DFT results

r2SCAN with HSE06 band edges run on Zr₂Pd/c-BN(001) Schottky junction (remark: this method failed its lab check) finished: electron barrier = 2.91 eV, hole barrier = 2.87 eV
r2SCAN+rVV10 with HSE06 band edges run on Pm3̄m NdZn(110)/F4̄3m InP(110) stack (remark: this method failed a lab check: a barrier's change between two metals on one substrate; 4f levels left out) finished: electron barrier = 0.15 eV, hole barrier = 1.24 eV
r2SCAN+rVV10 run on Fm3̄m Ag(111)/F4̄3m InAs(111)A stack finished: shortest distance across = 2.84 Å, interface dipole = 0.55 eV
r2SCAN+rVV10 run on P-62m Pt2Ge(10-10) on P42/mnm RuO2(100) finished: work of separation = 1.63 J/m², shortest distance across = 1.84 Å, contact potential = -0.58 eV